Calculations on ordered Mg0.5Zn0.5O (P-6m2) (+1% biaxial strain in the (0001) plane) with PBEsol yield an energy relative to the unstrained structure of 1.491 meV atom⁻¹ and a ⟨σ∥⟩ (tension positive) of 2.263 GPa.
With PBEsol, we obtain for K2Te (Fm-3m) (-1% uniaxial strain along [001]) an energy relative to the unstrained structure of 0.377 meV atom⁻¹ and a uniaxial stress (+ tensile, − compressive) of -0.188 GPa.
With PET-MAD-S 1.6 (machine-learned potential), we obtain for ZnBeSe2 (R3m) (+1.5% biaxial strain in the (0001) plane, other dimensions held) an energy relative to the unstrained structure of 4.371 meV atom⁻¹ and a ⟨σ∥⟩ (tension positive) of 2.266 GPa.
With bond-order (force field), we obtain for cubic GaAs (+2.4% uniaxial strain along [110]) an energy relative to the unstrained structure of 4.297 meV atom⁻¹ and a uniaxial stress (+ tensile, − compressive) of 2.527 GPa.
With MACE-MPA-0 (machine-learned potential), we obtain for NaNCO (R3m) (+1.5% biaxial strain in the (0001) plane) an energy relative to the unstrained structure of 0.814 meV atom⁻¹ and a ⟨σ∥⟩ (tension positive) of 0.560 GPa.
With EAM (force field), we obtain for Cu (Fm-3m) (+2% uniaxial strain along [111]) an energy relative to the unstrained structure of 2.780 meV atom⁻¹ and a uniaxial stress (+ tensile, − compressive) of 3.756 GPa.
Calculations on zinc-blende GaP (F-43m) (+0.5% biaxial strain in the (001) plane) with GFN1-xTB (tight binding) yield an energy relative to the unstrained structure of 0.369 meV atom⁻¹ and a ⟨σ∥⟩ (tension positive) of 0.526 GPa.
Calculations on GaBAs2 (P-4m2) (-2% biaxial strain in the (001) plane) with PBEsol yield an energy relative to the unstrained structure of 8.619 meV atom⁻¹ and a ⟨σ∥⟩ (tension positive) of -3.773 GPa.
Calculations on zinc-blende CdS (F-43m) (-1.5% biaxial strain in the (111) plane) with PET-MAD-S 1.6 (machine-learned potential) yield an energy relative to the unstrained structure of 3.162 meV atom⁻¹ and a ⟨σ∥⟩ (tension positive) of -1.365 GPa.
Calculations on Ga2Au (Fm-3m) (+3% biaxial strain in the (001) plane) with PBEsol (remark: doubtful) yield an energy relative to the unstrained structure of 9.050 meV atom⁻¹.
With PBE, we obtain for α-AlLiO2 (+1.6% biaxial strain in the (11-20) plane, other dimensions held) an energy relative to the unstrained structure of 4.395 meV atom⁻¹ and a ⟨σ∥⟩ (tension positive) of 5.135 GPa.
Calculations on ordered In0.5Al0.5P0.5As0.5 (P3m1) (+1.5% biaxial strain in the (0001) plane, other dimensions held) with PET-MAD-S 1.6+D3(BJ) (machine-learned potential) yield an energy relative to the unstrained structure of 5.523 meV atom⁻¹ and a ⟨σ∥⟩ (tension positive) of 2.397 GPa.
With rigid-ion Morse (force field), we obtain for antifluorite Li2O (+1.2% biaxial strain in the (111) plane) an energy relative to the unstrained structure of 1.682 meV atom⁻¹ and a ⟨σ∥⟩ (tension positive) of 2.676 GPa.
Calculations on rhombohedral Sb (R-3m) (-2% biaxial strain in the (0001) plane) with vdW-DF-cx yield an energy relative to the unstrained structure of 7.238 meV atom⁻¹ and a ⟨σ∥⟩ (tension positive) of -1.658 GPa.
Calculations on AlBN2 (P3m1) (+2.4% biaxial strain in the (10-10) plane, other dimensions held) with PBE yield an energy relative to the unstrained structure of 17.30 meV atom⁻¹ and a ⟨σ∥⟩ (tension positive) of 13.37 GPa.
Calculations on fluorite CaF2 (+1.5% uniaxial strain along [001], other dimensions held) with PBEsol yield an energy relative to the unstrained structure of 1.049 meV atom⁻¹ and a uniaxial stress (+ tensile, − compressive) of 2.415 GPa.
Calculations on cubic TaC (+1.6% biaxial strain in the (001) plane, other dimensions held) with MACE-MPA-0 (machine-learned potential) yield an energy relative to the unstrained structure of 15.86 meV atom⁻¹ and a ⟨σ∥⟩ (tension positive) of 13.57 GPa.
Calculations on NaCl-type SrSe (-2.4% uniaxial strain along [110], other dimensions held) with MACE-MPA-0 (machine-learned potential) yield an energy relative to the unstrained structure of 4.672 meV atom⁻¹ and a uniaxial stress (+ tensile, − compressive) of -2.042 GPa.
Calculations on Ta (Im-3m) (+1% biaxial strain in the (001) plane) with CHGNet 0.3.0 (machine-learned potential) yield an energy relative to the unstrained structure of 1.312 meV atom⁻¹ and a ⟨σ∥⟩ (tension positive) of 1.181 GPa.
With PET-MAD-S 1.6+D3(BJ) (machine-learned potential), we obtain for B1 CaO (+3% uniaxial strain along [001]) an energy relative to the unstrained structure of 7.051 meV atom⁻¹ and a uniaxial stress (+ tensile, − compressive) of 5.238 GPa.
Calculations on wurtzite InN (P63mc) (+2.4% biaxial strain in the (0001) plane) with PBE yield an energy relative to the unstrained structure of 12.60 meV atom⁻¹ and a ⟨σ∥⟩ (tension positive) of 5.229 GPa.
With GFN1-xTB (tight binding), we obtain for fluorite-type CoSi2 (Fm-3m) (-0.75% uniaxial strain along [001]) an energy relative to the unstrained structure of 0.238 meV atom⁻¹ and a uniaxial stress (+ tensile, − compressive) of -0.779 GPa.
With PET-OMat-S (machine-learned potential), we obtain for LaB6 (Pm-3m) (-2.4% biaxial strain in the (001) plane, other dimensions held) an energy relative to the unstrained structure of 18.49 meV atom⁻¹ and a ⟨σ∥⟩ (tension positive) of -12.93 GPa.
Calculations on BN (F-43m) (+1% biaxial strain in the (001) plane) with MACE-MPA-0 (machine-learned potential) yield an energy relative to the unstrained structure of 2.916 meV atom⁻¹ and a ⟨σ∥⟩ (tension positive) of 7.904 GPa.